| Crystal | Space group | Method | Result |
|---|---|---|---|
| CrCmO3 | Pnma | r2SCAN+U | mean Bader charge (Cr) 1.85 e; mean Bader charge (Cm) 2.11 e; mean Bader charge (O) -1.32 e |
| Ta2TiTe6 | C2/m, monoclinic | r2SCAN+rVV10 | mean Bader charge (Ti) 1.47 e; mean Bader charge (Ta) 1.32 e; mean Bader charge (Te) -0.68 e |
| SnInY4O | Cmcm, orthorhombic | r2SCAN | mean Bader charge (Y) 1.55 e; mean Bader charge (In) -2.35 e; mean Bader charge (Sn) -2.30 e; mean Bader charge (O) -1.54 e |
| Cd6FeO8 | I4/mmm | r2SCAN+U | mean Bader charge (Cd) 1.28 e; mean Bader charge (Fe) 1.94 e; mean Bader charge (O) -1.20 e |
| orthorhombic perovskite cadmium hafnate | - | r2SCAN | mean Bader charge (Cd) 1.32 e; mean Bader charge (Hf) 2.73 e; mean Bader charge (O) -1.35 e |
| BaLi2Sb2 | I4/mmm, tetragonal | r2SCAN+rVV10 | mean Bader charge (Li) 0.86 e; mean Bader charge (Ba) 1.31 e; mean Bader charge (Sb) -1.51 e |
| GaPdRhHf | F-43m, cubic | r2SCAN | mean Bader charge (Hf) 1.77 e; mean Bader charge (Rh) -1.13 e; mean Bader charge (Pd) -0.88 e; mean Bader charge (Ga) 0.25 e |
| SrZn3Sn2 | C2/m | r2SCAN | mean Bader charge (Sr) 1.39 e; mean Bader charge (Zn) -0.05 e; mean Bader charge (Sn) -0.62 e |
| Sn4NiLu | Cmmm, orthorhombic | r2SCAN | mean Bader charge (Lu) 1.50 e; mean Bader charge (Ni) -0.43 e; mean Bader charge (Sn) -0.27 e |
| Ho4Te3S4 | C2/m | r2SCAN+rVV10 | mean Bader charge (Ho) 1.91 e; mean Bader charge (Te) -0.81 e; mean Bader charge (S) -1.30 e |
| NaYbB4H16 | C2/c, monoclinic | r2SCAN | mean Bader charge (Na) 0.91 e; mean Bader charge (Yb) 2.00 e; mean Bader charge (B) 1.76 e; mean Bader charge (H) -0.62 e |
| Cu2CeNaF8 | I422, tetragonal | r2SCAN+U | mean Bader charge (Na) 0.92 e; mean Bader charge (Ce) 2.44 e; mean Bader charge (Cu) 1.36 e; mean Bader charge (F) -0.76 e |
| In2Ti | P4/mmm, tetragonal | r2SCAN | mean Bader charge (Ti) 0.89 e; mean Bader charge (In) -0.45 e |
| C7H7ClN4 | P21/c | r2SCAN+rVV10 | mean Bader charge (C) 0.67 e; mean Bader charge (H) 0.19 e; mean Bader charge (N) -1.31 e; mean Bader charge (Cl) -0.79 e |
| NpSr2Te4 | Pbam, orthorhombic | r2SCAN+rVV10 | mean Bader charge (Sr) 1.49 e; mean Bader charge (Np) 1.74 e; mean Bader charge (Te) -1.18 e |
| Ba2ZnP6O28 | C2/c, monoclinic | r2SCAN | mean Bader charge (Ba) 1.73 e; mean Bader charge (Zn) 1.41 e; mean Bader charge (P) 3.86 e; mean Bader charge (O) -1.00 e |
| ZnCo4Ta | F-43m, cubic | r2SCAN | mean Bader charge (Ta) 1.20 e; mean Bader charge (Co) -0.35 e; mean Bader charge (Zn) 0.19 e |
| TiHfCa2N4 | P2/m, monoclinic | r2SCAN | mean Bader charge (Ca) 1.42 e; mean Bader charge (Hf) 2.36 e; mean Bader charge (Ti) 2.06 e; mean Bader charge (N) -1.81 e |
| Zr6Sb2As | Amm2, orthorhombic | r2SCAN | mean Bader charge (Zr) 0.95 e; mean Bader charge (Sb) -1.84 e; mean Bader charge (As) -2.02 e |
| Sn2In3Mg2 | P-1, triclinic | r2SCAN | mean Bader charge (Mg) 1.42 e; mean Bader charge (In) -0.39 e; mean Bader charge (Sn) -0.83 e |
| Rh2LaSb2 | P4/nmm, tetragonal | r2SCAN | mean Bader charge (La) 1.59 e; mean Bader charge (Rh) -0.82 e; mean Bader charge (Sb) 0.02 e |
| Bi2Pd3Ca | C2/m, monoclinic | r2SCAN | mean Bader charge (Ca) 1.44 e; mean Bader charge (Pd) -0.52 e; mean Bader charge (Bi) 0.07 e |
| SnZnNb4C2 | P-6m2, hexagonal | r2SCAN | mean Bader charge (Nb) 1.27 e; mean Bader charge (Zn) -0.65 e; mean Bader charge (Sn) -0.66 e; mean Bader charge (C) -1.89 e |
| PdSm2BaO5 | P4/mbm, tetragonal | r2SCAN | mean Bader charge (Ba) 1.54 e; mean Bader charge (Sm) 2.14 e; mean Bader charge (Pd) 0.74 e; mean Bader charge (O) -1.31 e |